Formula & Space group & Theory & Calculated band gap [eV] \\
\hline
Ni$_{18}$Al$_4$GaSi & I4/mmm & PBEsol+DMFT & 0.0 \\